DFT results

Formula; Symmetry; Case; Theory; Remark; Result
eta-AuSn4; Ccce; +1.5% (010) biaxial strain, out-of-plane dimension fixed; PET-MAD-S 1.6 (machine-learned potential); -; "energy relative to the unstrained structure 4.329 meV atom⁻¹; average in-plane stress (tensile positive) 1.743 GPa"
alpha-Ti; P63/mmc; +3% uniaxial strain along [11-20]; GFN1-xTB (tight binding); -; "energy relative to the unstrained structure 8.540 meV atom⁻¹; uniaxial stress σ (positive in tension) 4.434 GPa"
BaAu5; P6/mmm; +1.5% axial strain in the [1-100] direction; PBEsol; -; "energy relative to the unstrained structure 0.302 meV atom⁻¹; uniaxial stress σ (positive in tension) 0.471 GPa"
Ga4N3P; P3m1; biaxially strained by -4.5% in the (10-10) plane; PET-OMat-S (machine-learned potential); -; "energy relative to the unstrained structure 48.12 meV atom⁻¹; average in-plane stress (tensile positive) -13.02 GPa"
Sn3Si4Ge7; R3m; +1.5% (0001) biaxial strain, out-of-plane dimension fixed; CHGNet 0.3.0 (machine-learned potential); doubtful: it relaxed to a cell whose proportions differ from the given one's by over 8%; "energy relative to the unstrained structure 3.506 meV atom⁻¹; average in-plane stress (tensile positive) 1.442 GPa"
Ga5N2P2As; R3m; -1% axial strain in the [0001] direction; PET-MAD-S 1.6 (machine-learned potential); -; "energy relative to the unstrained structure 1.118 meV atom⁻¹; uniaxial stress σ (positive in tension) -2.042 GPa"
ordered GaP0.6As0.4; R3m; biaxially strained by -1.5% in the (0001) plane; GFN1-xTB (tight binding); -; "energy relative to the unstrained structure 4.673 meV atom⁻¹; average in-plane stress (tensile positive) -2.228 GPa"
InGa3Al2N6; Cm; ε = +2% along [100], all other strain components zero; MACE-MPA-0 (machine-learned potential); -; "energy relative to the unstrained structure 4.511 meV atom⁻¹; uniaxial stress σ (positive in tension) 5.949 GPa"
ordered Hf0.25Zr0.75O2; P-42m; +2% (001) biaxial strain, out-of-plane dimension fixed; LDA; -; "energy relative to the unstrained structure 14.08 meV atom⁻¹; average in-plane stress (tensile positive) 9.037 GPa"
Ag2ZnGeS4; I-4; biaxially strained by +0.75% in the (001) plane; LDA; -; "energy relative to the unstrained structure 0.427 meV atom⁻¹; average in-plane stress (tensile positive) 0.523 GPa"
Ni3AgCu2Sn2; Pmm2; +3.6% (001) biaxial strain, out-of-plane dimension fixed; PET-OMat-S (machine-learned potential); -; "energy relative to the unstrained structure 28.70 meV atom⁻¹; average in-plane stress (tensile positive) 8.045 GPa"
Ti4C3N; Pm-3m; ε = +3% along [001], all other strain components zero; PET-MAD-S 1.6 (machine-learned potential); -; "energy relative to the unstrained structure 13.29 meV atom⁻¹; uniaxial stress σ (positive in tension) 13.33 GPa"